First-principles data

Formula  Space group  Case  Method  Specific Sharvin conductance, (111) plane [×10¹⁵ S/m²]
Lu2Ni2Al  Immm, No. 71  r2SCAN structure, axes a < b < c  LAK  0.597